Simulation summary

Calculations on a bilayer of GaSe-type Ga2SeTe (Se-Ga-Ga-Te from the bottom) on SnSe2 in AbC AbbA stacking (stacking written from the bottom layer up, anion sites capitalized, lattice mismatch fully accommodated by strain) with rev-vdW-DF2 (remark: not checked against measurements; rough, as the gap is nearly or fully closed; sensitive to the choice of valence shells) yield a perpendicular distance between facing atomic planes of neighbouring layers of 2.991 angstrom.